RaRhCuH6 (I4/mcm)
functional: r²SCAN
net spin moment: 0.00 μB per atom

Cr7N (P-1), ISPIN = 1
functional: r²SCAN
cell volume per atom: 10.8 Å³ per atom

Na2Ti3F8 (C2/m)
functional: r2SCAN+U
G: 13 GPa
tensile modulus: 36 GPa

Ga2Sb2S (R-3m)
functional: rev-vdW-DF2
net spin moment: 0.00 μB per atom